DFT results

- NiNbSi(100) surface (space group P4/nmm), 8.8 Å thin film: MS-B86bl (remark: doubtful: it includes the strain energy of another functional's geometry) surface energy 2.83 J/m2
- Zn2Mg3(100) surface (space group Immm), 6.6 Å thin film: PBEsol surface energy 0.89 J/m2
- NiCoZr2(010) surface (space group P21/m), 8.0 Å thin film: r2SCAN surface energy 2.07 J/m2
- NaLiBe2P2 (space group P-3m1), (11-20) surface, 9.1 Å film: MACE-MPA-0+D3(BJ) (machine-learned potential) surface energy 1.09 J/m2
- IrTi4Zr(100) surface (space group C2/m), 12.1 Å thin film: HSE06 (remark: doubtful: it includes the strain energy of another functional's geometry) surface energy 2.40 J/m2
- Fe2LuSi2(100) surface (space group I4/mmm), 7.7 Å thin film: PET-OMat-S (machine-learned potential) surface energy 2.17 J/m2
- Y3Co2Zn (space group P4/mmm), (110) surface, 4.7 Å film: mBEEF (remark: doubtful: it includes the strain energy of another functional's geometry) surface energy 1.23 J/m2
- Y4N2S2Se(010) surface (space group C2/m), 5.7 Å thin film: PBEsol surface energy 1.32 J/m2
- Co5Mo(10-10) surface (space group P-62m), 11.3 Å thin film: PBEsol surface energy 3.27 J/m2
- Zr5TaZn4 (space group P4/mmm), (110) surface, 4.7 Å film: r2SCAN surface energy 1.80 J/m2
- AgAuTa(110) surface (space group P4/nmm), 8.1 Å thin film: r2SCAN surface energy 1.73 J/m2
- Al2Ti2Hf(100) surface (space group P4/mbm), 3.7 Å thin film: MACE-MPA-0 (machine-learned potential) surface energy 1.86 J/m2
- CaBe2Ge2-type Pd2SrSb2(100) surface, 9.3 Å thin film: HSE06 (remark: doubtful: it includes the strain energy of another functional's geometry) surface energy 0.69 J/m2
- Ba4Bi2S (space group C2/m), (110) surface, 8.9 Å film: HSE06 surface energy 0.35 J/m2
- In2SrI4(100) surface (space group C2/m), 12.2 Å thin film: PET-MAD-S 1.6 (machine-learned potential) surface energy 0.05 J/m2
- BiLaCa2O6(11-20) surface (space group R-3), 9.0 Å thin film: HISS+SOC (remark: doubtful: it includes the strain energy of another functional's geometry) surface energy 0.98 J/m2
- InSn (space group P-6m2), (11-20) surface, 4.9 Å film: PET-MAD-S 1.6 (machine-learned potential) (remark: doubtful: the cells may differ in a second way, such as a distortion that only some of them made, so their differences needn't come from the stated change) surface energy 0.37 J/m2
- VAg2BaS4(010) surface (space group I222), 10.5 Å thin film: PBEsol surface energy 0.24 J/m2
- Au4Mn3(110) surface (space group I4/mmm), 9.3 Å thin film: PET-OMat-S (machine-learned potential) (remark: not the ground state) surface energy 0.87 J/m2
- PdCo6(11-20) surface (space group R-3m), 6.3 Å thin film: MEAM (force field) surface energy 2.11 J/m2
- Zr2Hf4CN5(010) surface (space group C2/m), 9.6 Å thin film: PBEsol surface energy 3.02 J/m2
- TaMoTiC3(010) surface (space group C2/m), 13.9 Å thin film: PBEsol surface energy 3.60 J/m2
- PdV(110) surface (space group Pnma), 9.8 Å thin film: r2SCAN (remark: doubtful: the cells may be in different spin or electronic states, so their differences needn't come from the stated change) surface energy 1.61 J/m2
- Bi4AuPd2(10-11) surface (space group R-3m), 3.9 Å thin film: HISS (remark: doubtful: it includes the strain energy of another functional's geometry) surface energy 0.29 J/m2
- HgCd5Te6(100) surface (space group C2), 20.7 Å thin film: TM (remark: doubtful: it includes the strain energy of another functional's geometry) surface energy 0.31 J/m2
- Hf2RhZn (space group P4/mmm), (110) surface, 7.0 Å film: SevenNet-0 (machine-learned potential) surface energy 1.39 J/m2
- Al3Ag(010) surface (space group Pmmn), 4.0 Å thin film: PET-MAD-S 1.6 (machine-learned potential) surface energy 1.08 J/m2
- Mg2SSe(100) surface (space group Pmmn), 3.8 Å thin film: PBEsol surface energy 0.66 J/m2
- Sn2Pd8Pt(001) surface (space group Immm), 11.8 Å thin film: HSE06 (remark: doubtful: it includes the strain energy of another functional's geometry) surface energy 1.40 J/m2
- HfRb2F6(11-20) surface (space group P-3m1), 6.1 Å thin film: PBEsol surface energy 0.25 J/m2
- θ-Ga2Cu(001) surface (space group P4/mmm), 17.3 Å thin film: r2SCAN+D3(BJ) (remark: doubtful: it includes the strain energy of another functional's geometry) surface energy 1.39 J/m2
- In2ZnPdPt2Hf3(010) surface (space group Amm2), 6.4 Å thin film: r2SCAN+SOC (remark: doubtful: it includes the strain energy of another functional's geometry) surface energy 1.78 J/m2